Simulation summary

Compound & Space group & Case & Method & Result \\
\hline
ordered Mg$_{0.5}$Hg$_{0.5}$S & P$\bar{4}$m2 & -2% uniaxial strain along [100] & revM06 & computed minimum direct band gap 3.538 eV; E(ε) − E(0) 1.510 meV per atom; uniaxial stress (+ tensile, − compressive) -0.949 GPa \\
LuSbI$_{6}$ & C2 & -1% biaxial strain in the (001) plane & TM & computed minimum direct band gap 2.622 eV \\
rubidium hexachlorozirconate & R$\bar{3}$ & - & LDA & computed minimum direct band gap 3.389 eV \\
PtSnTiS$_{6}$ & R3 & +1.2% biaxial strain in the (0001) plane & HLE16 & computed minimum direct band gap 0.770 eV \\
BaSrAsCl & R3m & - & AM05 & computed minimum direct band gap 1.357 eV \\
AlNaS$_{2}$ & R3m & - & r2SCAN & computed minimum direct band gap 3.568 eV \\
MgCd$_{2}$Te$_{3}$ & Imm2 & - & HSE06 & computed minimum direct band gap 2.058 eV \\
K4ZnSb2 & R-3m & +2% biaxial strain parallel to (10-10) & HSE06 & computed minimum direct band gap 1.381 eV; E(ε) − E(0) 3.282 meV per atom; half-trace of the in-plane stress tensor (compression negative) 0.578 GPa \\
PbSnGe$_{2}$Si$_{8}$ & P1 & +2.4% biaxial strain in the (010) plane & MN15 & computed minimum direct band gap 1.980 eV \\
HgAg$_{2}$GeTe$_{4}$ & I$\bar{4}$2m & - & HSE06 & computed minimum direct band gap 0.209 eV \\
Zn$_{5}$BeS$_{4}$Te$_{2}$ & Cm & - & DD-r2SCANH & computed minimum direct band gap 2.421 eV \\
Pb$_{6}$STe$_{5}$ & C2/m & - & r2SCAN50 & computed minimum direct band gap 2.684 eV \\
orthorhombic silicon(IV) sulfide & Ibam & -0.75% uniaxial strain along [010] & HSE06+D3(BJ) & computed minimum direct band gap 4.247 eV \\
CdRb$_{2}$F$_{2}$I$_{2}$ & I4/mmm & -1% biaxial strain in the (001) plane & LDA & computed minimum direct band gap 2.230 eV \\
RbCl$_{3}$ & R$\bar{3}$m & - & r2SCAN & computed minimum direct band gap 3.183 eV \\
In2AlGaB2N6 & P1 & at 4.5 GPa & HSE06 & computed minimum direct band gap 3.292 eV \\